HISS run on (311)-oriented L12 Pt3Cr surface in #221, 7.0 Å film finished: density of electronic states g(E) within roughly 0.2 eV on either side of the Fermi level = 0.427 states/eV per atom, spin polarization near the Fermi level = 6.56 %
PBEsol run on antifluorite Na2Se, phosphorus-on-selenium substitution, 1 in 8 finished: calculated largest spacing between adjacent energy levels near the Fermi level = 1.343 eV, calculated energy gap between occupied and unoccupied states = 0.000 eV
PBEsol run on hafnium cobalt germanide (Hf2Co3Ge) in #194, (10-10) surface, 4.3 Å film finished: vacuum work function = 4.03 eV
HSE06 run on Cr-Ir compound CrIr3 in #221, arsenic-on-chromium substitution, 1 in 8 finished: density of electronic states g(E) within roughly 0.4 eV on either side of the Fermi level = 0.524 states/eV per atom, spin polarization near the Fermi level = 37.86 %, net spin magnetic moment per cell = 10.29 Bohr magnetons, maximum local spin moment = 3.027 Bohr magnetons
PET-OMAD-S (machine-learned potential) run on In4PAsSb2 in #38 finished: Debye temperature (elastic) = 211.9 K
HSE06 run on Al3GaAs2Sb2 in #8 finished: harmonic average of the effective mass of holes over crystal directions = 0.189 m₀, VRH shear modulus G = 38.24 GPa, Hill-averaged Young's modulus = 95.57 GPa, ν (Hill average) = 0.249, Vickers hardness predicted by an empirical model = 5.775 GPa, longitudinal wave speed cL in a polycrystal = 5.134 km/s
PET-OMAD-S (machine-learned potential) run on calcium hafnium sulfide (Ca6HfS8) in #225 finished: longitudinal wave speed cL in a polycrystal = 5.529 km/s, transverse elastic wave velocity in the polycrystal = 3.169 km/s, Debye temperature (elastic) = 367.2 K
PBEsol run on hafnium copper silicide (Hf3Cu4Si4) in #12, neutral copper antisite on the hafnium site (6-fold site), 33-atom cell finished: density of electronic states g(E) within roughly 0.4 eV on either side of the Fermi level = 0.338 states/eV per atom
HSE06 run on Pd5CuIn4 in P4/mmm, (110) surface, 6.8 Å film (remark: doubtful: it includes the strain energy of another functional's geometry) finished: E_surf = 0.93 J m⁻²
r2SCAN run on Ta2W2C3Si in C2/m (remark: doubtful: it includes the strain energy of another functional's geometry) finished: formation enthalpy = -0.06 eV per atom
PBEsol run on Y2ZnIn in Fm-3m finished: density of electronic states g(E) within roughly 0.4 eV on either side of the Fermi level = 0.696 states/eV per atom
r2SCAN run on Ta-Ru-Al compound Ta2Ru5Al3 in #2, neutral aluminum antisite on the tantalum site, 30-atom cell, from the pure elements finished: formation energy = 0.12 eV
PBEsol run on silver bismuth oxide (Ag5Bi2O6) in #162, manganese-on-silver substitution (3-fold site), 1 in 15 finished: substitution energy E_sub = -2.86 eV
r2SCAN run on calcium titanium oxide (CaTiO3) in #74, nitrogen-on-oxygen substitution (4-fold site), 1 in 24 finished: a-axis length = 5.444 angstrom, b-axis lattice constant = 7.602 angstrom, c-axis lattice parameter = 5.446 angstrom, mean distance between the dopant and its 2 nearest neighbours = 1.984 angstrom, atomic volume change ΔΩ/Ω0 = 0.688 %
MACE-MPA-0 (machine-learned potential) run on Sc-Pt-Ni-Ga compound ScPtNiGa in #186 finished: average volume per atom = 16.1 Å^3/atom
r2SCAN run on (100)-oriented HgNaPS4 surface in #82, 15.9 Å film (remark: doubtful: the cells may differ in a second way, such as a distortion that only some of them made, so their differences needn't come from the stated change) finished: E_surf = 0.08 J m⁻²